We ran r²SCAN+rVV10 on NEt3 adsorbed on Si(100)-(2×1), with one Cl on each dimer atom (molecularly adsorbed at 0.85 per nm²) and found that its adsorbate net charge from Bader analysis is 0.03 e and its ΔE_vac on adsorption is -0.25 eV. We ran r²SCAN+rVV10 on SiH2(NEt2)2 adsorbed on amorphous Si3N4 with 4.3 NH2 and 4.3 NH per nm² (coverage 0.43 per nm², intact) (remark: one small patch, and a learned potential made the glass; the surface is metastable, as it has a lower form) and found that its adsorbate net charge from Bader analysis is 0.00 e and its ΔE_vac on adsorption is 0.08 eV. When Si(ads) on Rh(111) predosed with Si to 9.9 atoms per nm² (1.01 nm² surface supercell) is calculated with rev-vdW-DF2, the q_ads (Bader) is 0.53 e, the work function shift upon adsorption is 0.03 eV and the highest harmonic vibrational frequency of the adsorbate is 276 cm-1. When HBr on amorphous SiO2 bearing 4.1 nm⁻² F (molecularly adsorbed at 0.69 per nm²) is calculated with r²SCAN+rVV10 (remark: one small patch, and a learned potential made the glass; the surface is metastable, as it has a lower form), the adsorbate net charge from Bader analysis is 0.02 e and the ΔE_vac on adsorption is -0.06 eV.